{"compound": "bond scission of adsorbed RhO(CH2CHCHCH2) that gives Rh(CH2CHCHCH2)* and O* on rhodium (211)", "method": "rev-vdW-DF2", "rhodium-oxygen distance in the activated complex (bond being broken) [angstrom]": 2.41, "ν‡ (magnitude of the imaginary frequency, fixed slab) [cm⁻¹]": 147, "Bader charge on the adsorbate in the transition state (net) [e]": -0.66, "zero-point energy correction to the forward activation energy [eV]": -0.01}